Within r²SCAN, Co replacing Fe (next to 4 Fe and 8 Ni) in Fe₅Ni₄ in I4/mmm (on 1 of 15 sublattice sites) is found to have a density of states within about 0.4 eV of the Fermi energy of 0.661 states/eV per atom, a DOS spin polarization near E_F of -59.89 %, a total spin magnetic moment of the cell of 50.76 Bohr magnetons and a largest atomic spin magnetic moment of 3.061 Bohr magnetons.
Within HSE03, SrLaGa₂ in P1̄ is found to have a density of states within about 0.4 eV of the Fermi energy of 0.646 states/eV per atom.
Within rev-vdW-DF2, Ir₃RhAl₄ in I4/mmm is found to have a density of states within about 0.4 eV of the Fermi energy of 0.330 states/eV per atom.
The (101) surface of Nb2Cu in I4/mcm (5.7 Å film) was studied in GGA-PBEsol, where its surface formation energy equals 2.49 J/m2.
A neutral Ba vacancy in BaPtIrGe2 in I-4m2 (25-atom cell, from the pure elements) was studied in HSE06 (remark: doubtful: it includes the strain energy of another functional's geometry), where its energy of formation equals 2.46 eV.
Be substituting for Cu in delafossite LaCuO2 in R-3m (25% Be) was studied in LAK (remark: doubtful: the moment doesn't fit the electron count, so bands are partly filled on this k-mesh), where its total spin magnetic moment of the cell equals 0.810 Bohr magnetons and its largest atomic spin magnetic moment equals 0.032 Bohr magnetons.
Within r²SCAN+rVV10, Fe substituting for V in Hf2TiV2S10 in P-3m1 (1 in 6) is found to have a total spin magnetic moment of the cell of 9 Bohr magnetons and a largest atomic spin magnetic moment of 3.317 Bohr magnetons.
YFe₂GeP in I4mm was studied in r²SCAN, where its elastic tensor component C33 equals 212.8 GPa, its elastic tensor component C44 equals 105.5 GPa, its ν_VRH equals 0.226, its longitudinal sound speed in the polycrystalline material equals 6.426 km/s, its polycrystalline shear wave velocity equals 3.825 km/s and its Debye temperature derived from elastic moduli equals 514.9 K.
a Co₂V₂O₇(010) slab in C2/m (4.2-Å-thick slab) was studied in r²SCAN, where its calculated energy band gap equals 1.12 eV.
Within HSE06, ScGe₂ in Fddd is found to have a density of states within about 0.4 eV of the Fermi energy of 0.343 states/eV per atom.
a HfMoGe(001) slab in Pnma (8.3-Å-thick slab) was studied in r²SCAN, where its average distance from each atom to its closest neighbor equals 2.627 Å, its film thickness measured between the outermost atomic centers equals 6.640 Å and its minimum interatomic distance equals 2.550 Å.
Y₆SiTe₃Se₂ in C2/m was studied in GGA-PBEsol, where its volume equals 25.8 Å³ per atom.
Within HSE06+D3(BJ), a 2D form of SbSeCl in P2₁/m (1L nanosheet) is found to have a conduction-band effective mass of 0.28 mₑ.
Neutral antisite Si on the Rh sublattice (12-fold site) in Ce₄Rh₁₂Si in Im3̄m (pure-element reservoirs, 34-atom supercell) was studied in GGA-PBEsol, where its energy of formation equals -1.18 eV.
The (11-20) surface of V3AgS6 in R-3 (10.9 Å film) was studied in GGA-PBEsol, where its electron work function equals 5.64 eV.
Zr₂Sn₄S₅ClSe₆ in Cm (long dopant–dopant distance) was studied in r²SCAN+D3(BJ), where its minimum Cl–Cl separation equals 7.227 Å.